## CaSc3Rh8Ga4 in Pm-3m
r2SCAN results
formation energy from the elements: -0.91 eV/atom

## zinc-blende ZnS in F-43m, neutral zinc-site vacancy (VZn)
r2SCAN+rVV10 results
change in total supercell magnetisation on introducing a vacancy: 1.26 μ_B

## anatase HfO2
r2SCAN results
average surface energy γ_avg of the Wulff particle: 1.14 J/m2
relative area of the most exposed facet family in the Wulff construction: 82 %
Wulff shape flatness: 1
elongation of the Wulff shape: 1.26
sphericity (Wulff construction): 0.88
E_form (5 nm NP): -3.632 eV/atom

## CsGe4Nb16Te16 in P4/m
PBEsol results
G-modulus: 12 GPa
modulus of elasticity: 30 GPa

## LiMgHf3N4 in R3m
r2SCAN results
bulk modulus: 203 GPa

## Sc6Pd7Al17 in Fm-3m
r2SCAN results
formation energy from the elements: -0.76 eV/atom

## Ru3GaAs2 in Pnma
r2SCAN+rVV10 results
cell volume per atom: 14.7 Å³/atom

## Cu11Hg6ZnSn5BTe24 in P1
r2SCAN results
bulk modulus: 49 GPa

## ScNiAs in P-62m
r2SCAN results
lowest energy change on exchanging the positions of two dissimilar atoms: 2.61 eV

## ordered MgSe0.75S0.25 in Pm-3m
r2SCAN+rVV10 results
bulk modulus: 71 GPa

## VW4 in I4/m
r2SCAN results
theoretical density: 17.02 g cm⁻³
formation energy ΔE_cp relative to the most competing phases: 4 meV per atom
cohesive energy per atom: 7.38 eV/atom
DOS at the Fermi level: 0.38 per eV per atom

## ordered Mg0.5Zn0.5BeSe2 in Pmn21
r2SCAN results
cell volume per atom: 20.7 Å³/atom

## Ca2Bi2Mg2O9 in P-3c1
PBEsol results
theoretical density: 5.85 g cm⁻³
formation energy ΔE_cp relative to the most competing phases: 23 meV per atom

## ordered In0.5Ga0.5AlO3 in C2/c
a learned potential, harmonic, on a structure that the potential relaxed and DFT didn't results
lowest Γ-point optical phonon frequency from a machine-learned potential (negative if imaginary): 54 cm⁻¹
highest zone-centre mode wavenumber from an ML force field neglecting LO/TO splitting: 907 cm⁻¹
lowest cell-doubling zone-boundary phonon frequency (MLIP, imaginary modes shown as negative): 61 cm⁻¹
largest imaginary phonon frequency from a machine-learning potential (given as negative, 0 if none): 0 cm⁻¹
highest phonon frequency from a machine-learned interatomic potential: 944 cm⁻¹
MLIP-predicted mean phonon wavenumber: 435 cm⁻¹

## Th(CO3)(OH)2 in P21
r2SCAN+rVV10 results
magnetization M: 0.00 μB per atom

## antifluorite Be2C
HSE06 with spin-orbit coupling where it matters, averaged at 300 K, over all directions results
average hole effective mass (HSE06): 0.44 mₑ

## NaAlSnP2 in R3m, (11-20) surface
r2SCAN+rVV10 results
E_surf: 0.91 J/m2

## SrTh3CN3 in I4/mmm
HSE06 results
formation energy from the elements: -1.06 eV/atom

## BaIrGeO in P4/nmm
r2SCAN+rVV10 results
γ (most stable face and termination): 0.63 J/m2
work function Φ for the most stable facet and termination: 1.25 eV

## Ba3Ca2As3(10-12) slab in P63/mcm
r2SCAN+rVV10 results
remark: perhaps lowered by a distortion
E_surf: 0.68 J/m2

## Y3Pd12Bi in P4/mmm
r2SCAN results
magnetization M: 0.00 μB per atom

## ordered In0.75Ga0.25Bi in P-43m
r2SCAN+rVV10 results
magnetization M: 0.00 μB per atom

## Ba5Ga2 in Ibam
PBEsol results
formation energy from the elements: -0.22 eV/atom

## Bi3B4Br5(100) slab in P1
r2SCAN+rVV10 results
remark: perhaps lowered by a distortion
E_surf: 0.36 J/m2

## Ag2CuPSe4 in I-4
HSE06 results
cell volume per atom: 23.7 Å³/atom

## LaGd5Al6O18 in P21/m
r2SCAN results
remark: the magnetic order is undecided
highest magnetic moment on any atom: 6.88 μ_B
J_s: 0.00 T
energy change from FM to the most stable non-FM ordering: -2 meV per magnetic atom

## NaTa3N4 in P-3m1
r2SCAN results
bulk modulus: 209 GPa

## Au9Ti24N16(001) slab in Cm
r2SCAN results
remark: on the Au2Ti side of (001), with the saddle 0.27 eV below the gas
kinetic barrier to dissociative adsorption of H2O gas with the r2SCAN meta-GGA: 0.00 eV

## Ni4Ga2Ge5 in R-3m
PBEsol results
formation energy from the elements: -0.27 eV/atom

## LiInSi2N4 in Pc
r2SCAN results
bulk modulus: 167 GPa

## TiRh2Zn in Fm-3m
r2SCAN results
theoretical density: 9.59 g cm⁻³
formation energy ΔE_cp relative to the most competing phases: -95 meV per atom
cohesive energy per atom: 5.12 eV/atom
DOS at the Fermi level: 0.11 per eV per atom

## P4O6 in P21/m
r2SCAN+rVV10 results
formation energy from the elements: -1.63 eV/atom
lab value: formation enthalpy = -1640.1 kJ/mol (derived using P4O10 formation enthalpy of -2983.1 kJ/mol)